{"formula": "rhombohedral MgMoF6", "sg": "R-3", "xc": "r²SCAN", "mean density of states in a window of roughly ±0.2 eV centred on EF [states/eV per atom]": 0.884, "spin polarisation of the electronic states near the Fermi level [%]": 100, "largest on-site spin moment [μB]": 1.734}
{"formula": "Li2ZnGeS4", "sg": "Pmn21", "xc": "LDA", "remark": "doubtful: it includes the strain energy of another functional's geometry", "formation energy per atom [eV atom⁻¹]": -0.97}
{"formula": "monoclinic SrO2", "sg": "C2/c", "xc": "M06-SX", "remark": "doubtful: the differences between the cells may be largely numerical noise or rounding", "hole eff. mass (directional harmonic avg.) [m0]": 1.579}
{"formula": "trigonal Ga7AlSe5S3", "sg": "P3m1", "case": "pressure: 3 GPa", "xc": "rev-vdW-DF2", "volume per atom [Å³/atom]": 22.0}
{"formula": "orthorhombic Hg3Be2Se4Te", "sg": "Imm2", "xc": "HISS+SOC", "calculated energy band gap [eV]": 0.86}
{"formula": "cubic Sc3FeN", "sg": "Pm-3m", "xc": "MN15-L", "mean density of states in a window of roughly ±0.2 eV centred on EF [states/eV per atom]": 0.509, "spin polarisation of the electronic states near the Fermi level [%]": 14.39, "largest on-site spin moment [μB]": 3.131}
{"formula": "monoclinic W4GeC", "sg": "P2/c", "xc": "PET-MAD-S 1.6 (machine-learned potential)", "volume per atom [Å³/atom]": 15.4}
{"formula": "tetragonal Rh2AgCu3", "sg": "P4/mmm", "xc": "r2SCAN+rVV10", "mean density of states in a window of roughly ±0.2 eV centred on EF [states/eV per atom]": 0.800, "spin polarisation of the electronic states near the Fermi level [%]": -46.32, "largest on-site spin moment [μB]": 0.723}
{"formula": "tetragonal Y6Ru4ZnCd", "sg": "P4/mmm", "case": "under uniaxial strain of -1.5% in the [001] direction", "xc": "PET-MAD-S 1.6 (machine-learned potential)", "strain-induced change in total energy [meV per atom]": 1.249, "axial stress under uniaxial loading (tensile positive) [GPa]": -1.310}
{"formula": "C10H24Cu2N4O8", "sg": "P-1", "case": "at 1 GPa", "xc": "SCAN+rVV10", "remark": "not the ground state", "largest on-site spin moment [μB]": 0.635}
{"formula": "VSe2", "sg": "P-3m1", "case": "spins alternating (10-10) planes", "xc": "HSE06+D3(BJ)", "remark": "doubtful", "net spin moment [Bohr magnetons per atom]": 0.00}
{"formula": "orthorhombic Y2Co4SiGe", "sg": "Amm2", "case": "ferromagnetic configuration", "xc": "PBEsol", "unit-cell edge length a [Å]": 3.807, "unit cell dimension b [Å]": 3.885, "c-axis lattice parameter [Å]": 16.48, "mass density [g/cm3]": 7.008, "average nearest-neighbor distance ⟨dNN⟩ [Å]": 2.412}